DFT results

the (31-42) twin boundary in hcp Re
functional: r²SCAN
nearest-neighbor Re-Re distance (shortest): 2.44 Å